Simulation summary

rhombohedral Au<sub>3</sub>AgSn<sub>3</sub> in R-3, (0001) surface plane, t<sub>film</sub> = 11.5 Å by r2SCAN+SOC (remark: doubtful: it includes the strain energy of another functional's geometry) -> surface energy γ 0.39 J/m2